HISS gives V_O defect in the interface region of a-HfO₂ on a-Al₂O₃ (z = 0.5 Å into a-HfO₂ (z = 0 at interface 2), bonding neighbors: 1 Al, 3 Hf) (remark: one site in one model; shallow levels aren't counted; a lower structure may be missing) a stable charge state at the a-HfO₂ VBM of 2 e and a stable charge state at the CBM of amorphous HfO₂ of -2 e. r2SCAN meta-GGA predicts that interstitial-type H defect near the boundary of non-crystalline HfO₂ on non-crystalline SiO₂ (host a-HfO₂, depth from interface 1: 3.8 Å, bonded neighbors: 1 O at q = +1, 3 Hf at q = -1) (remark: one site in one model; shallow levels aren't counted) has a stable charge state at the a-HfO₂ VBM of 1 e and a stable charge state at the CBM of amorphous HfO₂ of -1 e.